Computed values

interstitial H atom located within the sheet of suspended monolayer GaSe
functional: r2SCAN+rVV10
remark: not checked against measurements
E_f(q = 0), H2 gas reference: 1.56 eV

freestanding 2H-phase WS2 monolayer with one W atom replaced by Ti under 2% in-plane biaxial tension
functional: rev-vdW-DF2
remark: not checked against measurements
E^f[D^0] with hcp Ti and bcc W as reservoirs: -0.70 eV

P on S's site in free-standing monolayer MoS2 (2H) under 4% biaxial tension
functional: HSE06
remark: a lower bound, as the guest's own compounds aren't counted; not checked against measurements
neutral-defect formation energy (molybdenum-rich, P from black phosphorus): 0.39 eV
neutral-defect formation energy (sulfur-rich, P from black phosphorus): 1.78 eV

an adatom of Sn on free-standing monolayer InSe
functional: r2SCAN+rVV10
remark: not checked against measurements
formation energy in the 0 charge state from α-Sn: 2.22 eV

an adatom of Y on free-standing monolayer 1T-PtSe2
functional: rev-vdW-DF2
remark: depends on the cell's size; the same atoms are lower as another defect; not checked against measurements
E_f (q = 0) vs. hcp Y: -0.62 eV

Sb adsorbed on free-standing monolayer 1T-ZrS2
functional: rev-vdW-DF2
remark: not checked against measurements
ΔEf (q = 0, solid Sb reference): 1.79 eV

Y_Mo with an adjacent Te vacancy in freestanding single-layer 2H-MoTe2
functional: HSE06
remark: not checked against measurements
formation energy when neutral (from hcp Y, bcc Mo and solid Te): 1.12 eV

complex of Cr_Mo and a nearby H adatom in unsupported monolayer 2H-MoSe2
functional: HSE06
remark: the same atoms are lower as another defect; a hybrid suits the metal reservoir poorly; not checked against measurements
formation energy when neutral (from bcc Cr, H2 gas and bcc Mo): 2.22 eV

Te on Se's site in free-standing monolayer WSSe (Janus 2H)
functional: rev-vdW-DF2
remark: not checked against measurements
q = 0 formation energy w.r.t. solid Te and solid Se: 0.93 eV

In substituting for S in free-standing monolayer 1T-HfS2
functional: rev-vdW-DF2
remark: depends on the cell's size; a lower bound, as the guest's own compounds aren't counted; not checked against measurements
E^f[D^0] at the Hf-rich limit, with solid In as the In reservoir: 1.13 eV
E^f[D^0] at the S-rich limit, with solid In as the In reservoir: 3.49 eV

CO_S substitutional complex in monolayer 1T-SnS2 without substrate
functional: rev-vdW-DF2
remark: not checked against measurements
formation energy when neutral (from graphite, O2 gas and α-S): 0.45 eV

Al on Sn's site in free-standing monolayer SnSe (puckered)
functional: rev-vdW-DF2
remark: not checked against measurements
formation energy in charge state 0, referenced to the fcc Al and α-Sn elemental phases: 0.07 eV

CH2 substituting for N in freestanding monolayer h-BN
functional: r2SCAN+rVV10
remark: the same atoms are lower as another defect; a lower bound, as the guest's own compounds aren't counted; not checked against measurements
neutral formation energy, B-rich, with C from graphite and H from H2 gas: 2.21 eV
neutral formation energy, N-rich, with C from graphite and H from H2 gas: 4.90 eV

free-standing WSi2N4 monolayer with an N adatom
functional: rev-vdW-DF2
remark: not checked against measurements
E_f(q = 0), N2 gas reference: 4.69 eV

Cl adatom defect in free-standing monolayer WTe2 (2H phase)
functional: HSE06
remark: not checked against measurements
E_f(q = 0), Cl2 gas reference: 0.25 eV